First-principles data

When one Zn atom on free-standing pristine monolayer 1T-ZrS2 (at the transition state for passing through) is calculated with r²SCAN+rVV10, the perpendicular distance from the mid-plane of the sheet is 0.03 Å, the net Bader charge of Zn is 0.68 e, the shortest Zn–S interatomic distance is 2.16 Å, the shortest Zn–Zr interatomic distance is 2.56 Å and the ΔE_def(sheet) is 3.66 eV. We ran rev-vdW-DF2 on single Ag atom on free-standing monolayer 1H-TaS2 with a single Ta vacancy (where it lands) (remark: the same calculation in r2SCAN+rVV10 missed its lab check) and found that its perpendicular distance from the mid-plane of the sheet is 1.89 Å. When atomic neon (one atom) on free-standing pristine ML 1H-WSe2 (in its physisorption well) is calculated with r²SCAN+rVV10, the perpendicular distance to the sheet mid-plane is 4.66 Å, the net Bader charge of neon is -0.01 e, the smallest separation between the guest neon and any selenium atom of the host sheet is 3.54 Å, the maximum atomic displacement Δr_max within the membrane is 0.00 Å and the net magnetic moment is 0.00 μB. We ran r²SCAN+rVV10 on single rhenium adatom on suspended monolayer WSe2 (1H polytype) without defects (at the transition state for passing through) and found that its perpendicular distance from the mid-plane of the sheet is 2.33 Å, its net Bader charge of Re is 0.33 e, its site-projected moment of Re (Hirshfeld scheme) is 2.00 μB, its total spin magnetic moment is 3 μB, its shortest Re–Se interatomic distance is 2.33 Å and its shortest Re–W interatomic distance is 2.47 Å. We ran r²SCAN+rVV10 on one Ar atom on freestanding O-doped porous graphene (one C₆ ring removed, O substituting for the 6 rim atoms) (at the transition state for passing through) and found that its perpendicular distance to the sheet mid-plane is 0.00 Å, its lateral distance d_lat to the centre of the defect is 0.00 Å, its net Bader charge of argon is 0.00 e, its smallest separation between the guest argon and any oxygen atom of the host sheet is 2.84 Å, its guest-induced pore widening (mean lateral shift of the nearest atoms away from the guest) is 0.02 Å and its maximum atomic displacement Δr_max within the membrane is 0.02 Å. We ran r²SCAN+rVV10 on individual Cr atom on a free-standing graphene membrane with one C vacancy, its 3 undercoordinated neighbours replaced by N (at the transition state for passing through) (remark: the saddle is unconfirmed) and found that its perpendicular distance from the mid-plane of the sheet is 0.00 Å, its net Bader charge of Cr is 1.36 e, its shortest Cr–N interatomic distance is 1.80 Å, its shortest Cr–C interatomic distance is 2.29 Å and its ΔE_def(sheet) is 2.28 eV. We ran r²SCAN+rVV10 on one Ag atom on free-standing monolayer 1H-MoS2 with two S vacancies, one in each face and as close as they can be (where it lands) (remark: this method missed its lab check) and found that its perpendicular distance from the mid-plane of the sheet is 2.23 Å. We ran rev-vdW-DF2 on one Cu atom on a free-standing trigonal-prismatic (1H) NbS2 monolayer lacking one S atom in the upper face and the S atom directly beneath it (at the transition state for passing through) and found that its perpendicular distance from the mid-plane of the sheet is 0.04 Å, its net Bader charge of Cu is -0.47 e, its site-projected moment of Cu (Hirshfeld scheme) is 0.00 μB, its total spin magnetic moment is 0 μB, its shortest Cu–Nb interatomic distance is 2.41 Å and its ΔE_def(sheet) is 0.90 eV. When one Ir atom on free-standing graphene with a single C vacancy, at 4% biaxial tension (at the transition state for passing through) is calculated with r²SCAN+rVV10, the perpendicular distance from the mid-plane of the sheet is 0.00 Å, the net Bader charge of Ir is 0.42 e, the site-projected moment of Ir (Hirshfeld scheme) is 0.00 μB, the total spin magnetic moment is 0 μB, the shortest Ir–C interatomic distance is 1.80 Å and the ΔE_def(sheet) is 0.70 eV. When one Cu atom on free-standing pristine monolayer 1T-PtSe2 (at the transition state for passing through) is calculated with r²SCAN+rVV10, the perpendicular distance from the mid-plane of the sheet is 0.00 Å, the net Bader charge of Cu is 0.47 e, the site-projected moment of Cu (Hirshfeld scheme) is 0.01 μB, the total spin magnetic moment is 1 μB, the shortest Cu–Se interatomic distance is 2.25 Å and the shortest Cu–Pt interatomic distance is 2.32 Å. When one rhodium atom on free-standing monolayer 1H-MoS2 with a vacancy of one molybdenum and all its six sulfur neighbours (where it lands) is calculated with r²SCAN+rVV10 (remark: this method missed its lab check), the perpendicular distance from the mid-plane of the sheet is 0.00 Å. We ran r²SCAN+rVV10 on one Au atom on free-standing monolayer 1H-MoSe2 with two Se vacancies, one in each face and as close as they can be (at the transition state for passing through) and found that its perpendicular distance from the mid-plane of the sheet is 0.00 Å, its net Bader charge of Au is -0.71 e, its site-projected moment of Au (Hirshfeld scheme) is 0.02 μB, its total spin magnetic moment is 1 μB, its shortest Au–Mo interatomic distance is 2.38 Å and its ΔE_def(sheet) is 3.70 eV. We ran r²SCAN+rVV10 on single-atom Mo on a suspended graphene sheet with a 4O-substituted divacancy rim (where it lands) (remark: this method missed its lab check) and found that its perpendicular distance from the mid-plane of the sheet is 0.39 Å. When one Sr atom on unsupported monolayer h-BN with a di-vacancy defect (where it lands) is calculated with r²SCAN+rVV10 (remark: this method missed its lab check), the perpendicular distance from the mid-plane of the sheet is 1.81 Å. We ran r²SCAN+rVV10 on single-atom Li on a suspended graphene sheet with a 4N-substituted divacancy rim (where it lands) (remark: this method missed its lab check) and found that its perpendicular distance from the mid-plane of the sheet is 0.00 Å. When one Ir atom on a free-standing 1H-MoS2 monolayer with an S tetravacancy, two adjacent sites vacant in both the top and bottom faces (at the transition state for passing through) is calculated with r²SCAN+rVV10, the perpendicular distance from the mid-plane of the sheet is 0.09 Å, the net Bader charge of Ir is -0.73 e, the site-projected moment of Ir (Hirshfeld scheme) is 0.04 μB, the total spin magnetic moment is 1 μB, the shortest Ir–Mo interatomic distance is 2.30 Å and the ΔE_def(sheet) is 2.86 eV. When one Ta adatom on free-standing monolayer 1H-MoS2 with one Mo replaced by Re (at the transition state for passing through) is calculated with r²SCAN+rVV10, the perpendicular distance from the mid-plane of the sheet is 0.71 Å, the net Bader charge of Ta is 1.62 e, the site-projected moment of Ta (Hirshfeld scheme) is 0.00 μB, the total spin magnetic moment is 0 μB, the shortest Ta–S interatomic distance is 2.31 Å and the shortest Ta–Re interatomic distance is 2.52 Å. When one Ga atom on free-standing monolayer 1H-TaS2 with one Ta vacancy (at the transition state for passing through) is calculated with rev-vdW-DF2, the perpendicular distance from the mid-plane of the sheet is 2.66 Å, the net Bader charge of Ga is 0.74 e, the site-projected moment of Ga (Hirshfeld scheme) is 0.00 μB, the total spin magnetic moment is 0 μB, the shortest Ga–S interatomic distance is 2.34 Å and the ΔE_def(sheet) is 0.62 eV. We ran r²SCAN+rVV10 on K adatom on suspended graphene with a 5-7 tilt grain boundary (misorientation angle 21.8°) (where it lands) (remark: this method missed its lab check) and found that its perpendicular distance from the mid-plane of the sheet is 2.48 Å. We ran r²SCAN+rVV10 on K single atom on pristine 1T-phase PtSe2 monolayer, free-standing (where it lands) (remark: this method missed its lab check) and found that its perpendicular distance from the mid-plane of the sheet is 3.81 Å. When one Co atom on a free-standing octahedral (1T) ZrS2 monolayer missing one S atom from the upper face and a nearest S atom from the lower face (where it lands) is calculated with r²SCAN+rVV10 (remark: this method missed its lab check), the perpendicular distance from the mid-plane of the sheet is 1.01 Å. When Y single atom on pristine 1T-phase PtS2 monolayer, free-standing (where it lands) is calculated with r²SCAN+rVV10 (remark: this method missed its lab check), the perpendicular distance from the mid-plane of the sheet is 1.93 Å. When a single Ru adatom on free-standing pristine monolayer 1H-MoS2 under 2% biaxial tensile strain (at the transition state for passing through) is calculated with r²SCAN+rVV10, the perpendicular distance from the mid-plane of the sheet is 0.68 Å, the net Bader charge of Ru is 0.31 e, the site-projected moment of Ru (Hirshfeld scheme) is 0.04 μB, the total spin magnetic moment is 0 μB, the shortest Ru–S interatomic distance is 2.23 Å and the shortest Ru–Mo interatomic distance is 2.44 Å. When one magnesium atom on free-standing monolayer 1H-WSe2 with a vacancy of one tungsten and all its six selenium neighbours (at its deepest site) is calculated with r²SCAN+rVV10, the perpendicular distance from the mid-plane of the sheet is 0.00 Å, the net Bader charge of Mg is 1.47 e, the site-projected moment of Mg (Hirshfeld scheme) is 0.02 μB, the total spin magnetic moment is 2 μB and the shortest Mg–W interatomic distance is 3.15 Å. When single hafnium adatom on suspended monolayer WS2 (1H polytype) without defects (where it lands) is calculated with r²SCAN+rVV10 (remark: this method missed its lab check), the perpendicular distance from the mid-plane of the sheet is 3.20 Å. When one Ti atom on free-standing monolayer 1H-NbS2 with two S vacancies, one in each face and as close as they can be (at the transition state for passing through) is calculated with rev-vdW-DF2, the perpendicular distance from the mid-plane of the sheet is 1.38 Å, the net Bader charge of Ti is 1.05 e, the site-projected moment of Ti (Hirshfeld scheme) is 0.38 μB, the total spin magnetic moment is 0.55 μB, the shortest Ti–S interatomic distance is 2.31 Å and the shortest Ti–Nb interatomic distance is 2.77 Å. We ran r²SCAN+rVV10 on one Na atom on free-standing pristine monolayer h-BN, at 2% biaxial tension (at the transition state for passing through) and found that its perpendicular distance from the mid-plane of the sheet is 0.10 Å, its net Bader charge of Na is 0.82 e, its site-projected moment of Na (Hirshfeld scheme) is 0.10 μB, its total spin magnetic moment is 1 μB, its shortest Na–N interatomic distance is 2.04 Å and its shortest Na–B interatomic distance is 2.19 Å. When single-atom Sb on a suspended graphene sheet with a 4N-substituted divacancy rim (at the transition state for passing through) is calculated with r²SCAN+rVV10, the perpendicular distance from the mid-plane of the sheet is 0.00 Å, the net Bader charge of Sb is 1.46 e, the site-projected moment of Sb (Hirshfeld scheme) is 0.72 μB, the total spin magnetic moment is 1 μB, the shortest Sb–N interatomic distance is 2.11 Å and the ΔE_def(sheet) is 1.79 eV. When one K atom on free-standing monolayer h-BN with a single B vacancy whose 3 rim atoms are replaced by O (at the transition state for passing through) is calculated with r²SCAN+rVV10, the perpendicular distance from the mid-plane of the sheet is 0.09 Å, the net Bader charge of K is 0.76 e, the site-projected moment of K (Hirshfeld scheme) is 0.12 μB, the total spin magnetic moment is 1 μB, the shortest K–O interatomic distance is 2.17 Å and the shortest K–B interatomic distance is 2.46 Å. When one K atom on free-standing monolayer 1T-PtS2 with two S vacancies, one in each face and as close as they can be (where it lands) is calculated with r²SCAN+rVV10 (remark: this method missed its lab check), the perpendicular distance from the mid-plane of the sheet is 2.85 Å. We ran r²SCAN+rVV10 on one Ni atom adsorbed on 6% biaxially tensile-strained free-standing pristine monolayer h-BN (at the transition state for passing through) and found that its perpendicular distance from the mid-plane of the sheet is 0.75 Å, its net Bader charge of Ni is 0.27 e, its site-projected moment of Ni (Hirshfeld scheme) is 0.00 μB, its total spin magnetic moment is 0 μB, its shortest Ni–B interatomic distance is 1.83 Å and its shortest Ni–N interatomic distance is 1.84 Å. We ran r²SCAN+rVV10 on one Pt atom on free-standing pristine monolayer 1H-MoTe2 (where it lands) (remark: this method missed its lab check) and found that its perpendicular distance from the mid-plane of the sheet is 2.84 Å.